formula & case & functional & remark & O K-edge XANES onset energy at σ = 0.25 Mb [eV] & E_centroid (O K-edge XAS, 528–548 eV) [eV] & O K-edge NEXAFS peak position (1st of 3) [eV] & energy position of oxygen K-edge XANES peak 2 of 3 [eV] & O K-edge photoabsorption peak location (no. 3 of 3) [eV] \\
\hline
InGaZnO4 (amorphous) & O atom (neighbours Zn at 1.85 Å (which has 3 O), Ga at 1.92 Å (4 O), Zn at 2.14 Å (4 O), In at 2.41 Å (6 O); 1.92 Å from the defect) at an O vacancy (charge +2; the missing O was bonded to 1 Ga and 2 Zn; nearest metals Zn at 2.0 Å, Zn at 2.0 Å, Ga at 2.6 Å, Ga at 2.9 Å and In at 3.7 Å), 1 eV broadening, energies calibrated against the measured ZnO peak & r²SCAN with half a core hole & such values missed their lab check; a learned potential made the glass; includes a lasting rearrangement of the glass & 531.92 & 539.06 & 533.5 & 538.5 & 543.2 \\